Simulation summary

GGA-PBE run on KNaCr2F6 in Pc finished: largest local moment = 3.10 μB, μ_0M_s = 0.65 T, ferromagnetic stabilization energy relative to the lowest competing magnetic order = 12.5 meV per magnetic atom
r²SCAN run on Cr3MnB2 in Fdd2 finished: largest local moment = 2.15 μB, μ_0M_s = 0.29 T, magnitude of the spin polarization at the Fermi level = 7 %